DFT results

Crystal  System  Theory  Remark  mag. moment on the SO3 (atomic spheres, 19.75 fs) [Bohr magnetons]  mag. moment on the SO3 (atomic spheres, 43.72 fs) [Bohr magnetons]  mag. moment on the SO3 (atomic spheres, 79.5 fs) [Bohr magnetons]  mag. moment on the SO3 (atomic spheres, 118.5 fs) [Bohr magnetons]  mag. moment on the SO3 (atomic spheres, 160.49 fs) [Bohr magnetons]
oxygen-modified monolayer MoS2 with 5.7 O per nm²  recoil ejection of SO3 from the surface, kick along the outward normal to the group SO3 as a whole with ligands that it shared with its neighbours, which has 1 S-Mo, 1 S-O and 1 O-Mo bonds to the surface and whose S lies 1.18 Å below the highest atom, 1.40 nm² cell at 0 K, one trajectory after a recoil of 3.903 eV  r2SCAN molecular dynamics  may be off, as the trajectory didn't conserve energy well  0.00  0.00  0.00  0.00  0.00